Relaxed structures from a DFT study of interstitial Li at the intrinsic stacking fault on (111) in AlN (F-43m)

They can include metastable forms, forms that only their symmetry keeps from distorting, and reference structures, such as a clean host or a free molecule. Many lattices were held, and may come from another functional. Learned potentials proposed many of the starting structures, and made any amorphous part.

A periodic cell with the fault and a point defect at one site (132 Al, 1 Li and 132 N atoms, charge +1), relaxed in r2SCAN:
265
Lattice="9.2651 -5.3492 0 0 10.6984 0 0 0 27.6933" pbc="T T T"
Al 9.262 -5.348 0.026
Al 4.63 -2.673 0.026
Al 7.718 -2.674 0.026
Al 3.085 0.001 0.025
Al 6.174 0.001 0.026
Al 9.262 0.001 0.026
Al 1.541 2.676 0.026
Al 4.63 2.676 0.025
Al 7.717 2.676 0.026
Al 3.085 5.351 0.026
Al 6.173 5.351 0.026
Al 1.541 8.026 0.026
N 9.262 -5.348 1.914
N 4.629 -2.673 1.914
N 7.718 -2.674 1.914
N 3.085 0.001 1.914
N 6.174 0.001 1.914
N 9.262 0.001 1.914
N 1.541 2.676 1.915
N 4.629 2.676 1.914
N 7.717 2.676 1.914
N 3.085 5.35 1.914
N 6.173 5.35 1.914
N 1.541 8.025 1.914
Al 6.173 -3.565 2.544
Al 9.262 -3.565 2.544
Al 1.541 -0.89 2.545
Al 4.629 -0.89 2.544
Al 7.718 -0.891 2.544
Al 3.085 1.784 2.544
Al 6.173 1.784 2.544
Al 9.262 1.784 2.544
Al 1.541 4.459 2.544
Al 4.629 4.459 2.545
Al 7.717 4.459 2.544
Al 3.085 7.134 2.544
N 6.173 -3.565 4.436
N 9.261 -3.565 4.436
N 1.54 -0.89 4.436
N 4.629 -0.89 4.436
N 7.718 -0.891 4.436
N 3.085 1.784 4.436
N 6.173 1.784 4.436
N 9.262 1.784 4.436
N 1.541 4.459 4.436
N 4.629 4.459 4.436
N 7.717 4.458 4.436
N 3.085 7.134 4.436
Al 3.085 -1.782 5.062
Al 6.173 -1.782 5.061
Al 9.262 -1.782 5.062
Al 1.541 0.893 5.062
Al 4.629 0.893 5.062
Al 7.717 0.892 5.061
Al 3.085 3.567 5.062
Al 6.173 3.567 5.062
Al 9.261 3.567 5.061
Al 1.541 6.242 5.062
Al 4.629 6.242 5.062
Al 7.717 6.241 5.062
N 3.085 -1.781 6.956
N 6.174 -1.782 6.956
N 9.262 -1.782 6.956
N 1.541 0.893 6.957
N 4.629 0.893 6.957
N 7.717 0.892 6.956
N 3.085 3.567 6.957
N 6.172 3.567 6.956
N 9.261 3.567 6.956
N 1.541 6.242 6.956
N 4.629 6.243 6.956
N 7.717 6.241 6.956
Al 9.262 -5.348 7.578
Al 4.629 -2.673 7.577
Al 7.718 -2.674 7.577
Al 3.085 0.002 7.579
Al 6.173 0.001 7.578
Al 9.262 0.001 7.577
Al 1.541 2.676 7.579
Al 4.629 2.676 7.58
Al 7.717 2.675 7.577
Al 3.085 5.351 7.578
Al 6.173 5.35 7.577
Al 1.541 8.026 7.577
N 9.261 -5.348 9.476
N 4.629 -2.672 9.475
N 7.718 -2.674 9.475
N 3.085 0.002 9.479
N 6.173 0.001 9.476
N 9.263 0.001 9.475
N 1.541 2.676 9.479
N 4.628 2.676 9.479
N 7.716 2.675 9.475
N 3.085 5.351 9.476
N 6.172 5.35 9.475
N 1.54 8.027 9.475
Al 6.173 -3.565 10.092
Al 9.262 -3.566 10.096
Al 1.54 -0.889 10.097
Al 4.629 -0.889 10.097
Al 7.718 -0.891 10.092
Al 3.085 1.785 10.1
Al 6.173 1.784 10.097
Al 9.261 1.785 10.092
Al 1.541 4.459 10.096
Al 4.628 4.459 10.097
Al 7.717 4.459 10.092
Al 3.085 7.135 10.092
N 6.173 -3.564 11.992
N 9.262 -3.566 11.999
N 1.54 -0.889 11.999
N 4.63 -0.889 11.999
N 7.718 -0.89 11.992
N 3.085 1.785 12.005
N 6.172 1.783 11.999
N 9.262 1.785 11.992
N 1.542 4.459 11.999
N 4.627 4.459 11.999
N 7.717 4.459 11.992
N 3.085 7.135 11.992
Al 6.176 -1.783 12.609
Al 9.26 -1.781 12.609
Al 1.54 0.893 12.618
Al 4.629 0.893 12.618
Al 7.72 0.891 12.609
Al 3.085 3.568 12.618
Al 6.175 3.569 12.609
Al 9.259 3.566 12.609
Al 1.541 6.245 12.609
Al 4.629 6.245 12.609
Al 7.715 6.241 12.609
Al 3.085 8.915 12.609
N 6.177 -1.783 14.499
N 9.259 -1.779 14.5
N 1.541 0.893 14.519
N 4.63 0.893 14.519
N 7.722 0.891 14.499
N 3.085 3.568 14.519
N 6.177 3.57 14.499
N 9.259 3.566 14.499
N 1.541 6.246 14.499
N 4.63 6.246 14.499
N 7.715 6.241 14.499
N 3.086 8.913 14.5
Al 6.174 -3.564 15.109
Al 9.251 -3.56 15.097
Al 4.632 -0.903 15.097
Al 7.716 -0.889 15.11
Al 3.086 1.785 15.114
Al 6.186 1.789 15.097
Al 9.262 1.785 15.109
Al 1.531 4.467 15.097
Al 4.64 4.467 15.097
Al 7.72 4.461 15.11
Al 3.085 7.131 15.11
Al 1.54 9.796 15.097
N 6.174 -3.564 17.001
N 9.242 -3.557 16.99
N 4.634 -0.912 16.99
N 7.715 -0.888 17.003
N 3.086 1.785 17.031
N 6.196 1.793 16.99
N 9.263 1.785 17.001
N 1.525 4.473 16.99
N 4.648 4.474 16.99
N 7.723 4.462 17.003
N 3.086 7.129 17.003
N 1.538 9.787 16.99
Al 1.471 0.852 17.547
Al 4.702 0.852 17.546
Al 3.087 3.65 17.547
Al 6.181 -1.791 17.616
Al 9.254 -1.777 17.615
Al 7.73 0.893 17.616
Al 6.183 3.573 17.614
Al 9.257 3.558 17.616
Al 7.708 6.242 17.616
Al 1.537 6.252 17.616
Al 4.636 6.253 17.616
Al 3.086 8.907 17.615
Li 3.088 1.784 18.886
N 7.73 -4.447 19.512
N 6.162 -1.776 19.512
N 9.239 -1.767 19.514
N 1.569 0.908 19.501
N 4.605 0.909 19.501
N 7.708 0.902 19.512
N 3.087 3.537 19.501
N 6.199 3.582 19.514
N 1.54 6.229 19.512
N 4.633 6.229 19.512
N 0.011 8.922 19.512
N 3.086 8.889 19.514
Al 0.003 0.005 20.146
Al 6.17 0.005 20.146
Al 3.086 5.345 20.145
Al 7.702 -2.667 20.15
Al 3.087 -0.086 20.207
Al 9.25 0.014 20.15
Al 1.467 2.72 20.207
Al 4.707 2.72 20.207
Al 7.736 2.682 20.15
Al 6.188 5.363 20.15
Al 1.538 8.008 20.151
Al 4.634 8.008 20.15
N 7.716 -2.671 22.038
N 0.004 0.005 22.033
N 6.168 0.005 22.033
N 9.26 0.003 22.038
N 7.721 2.678 22.038
N 3.086 5.344 22.033
N 6.177 5.353 22.038
N 1.542 8.023 22.038
N 4.63 8.023 22.038
N 3.086 -0.007 22.061
N 1.535 2.681 22.061
N 4.638 2.681 22.061
Al 6.174 -3.564 22.679
Al 9.252 -3.567 22.688
Al 4.638 -0.898 22.688
Al 7.716 -0.888 22.675
Al 3.086 1.785 22.685
Al 6.185 1.783 22.688
Al 9.263 1.785 22.679
Al 1.538 4.47 22.688
Al 4.633 4.47 22.688
Al 7.721 4.461 22.675
Al 3.086 7.132 22.675
Al 1.534 9.8 22.688
N 6.174 -3.564 24.564
N 9.26 -3.565 24.567
N 4.632 -0.891 24.567
N 7.717 -0.89 24.56
N 3.085 1.785 24.565
N 6.176 1.784 24.567
N 9.262 1.785 24.564
N 1.541 4.462 24.567
N 4.63 4.462 24.567
N 7.718 4.46 24.56
N 3.085 7.133 24.561
N 1.539 9.807 24.568
Al 6.176 -1.782 25.201
Al 9.261 -1.781 25.2
Al 1.54 0.893 25.202
Al 4.631 0.893 25.202
Al 7.72 0.892 25.201
Al 3.085 3.569 25.202
Al 6.175 3.569 25.2
Al 9.26 3.567 25.201
Al 1.541 6.245 25.201
Al 4.629 6.245 25.201
Al 7.716 6.241 25.201
Al 3.085 8.916 25.2
N 3.085 -1.782 27.085
N 6.175 -1.782 27.086
N 9.262 -1.781 27.086
N 1.541 0.893 27.087
N 4.63 0.893 27.086
N 7.718 0.892 27.086
N 3.085 3.568 27.086
N 6.174 3.568 27.085
N 9.261 3.567 27.086
N 1.541 6.243 27.086
N 4.629 6.243 27.086
N 7.717 6.242 27.086
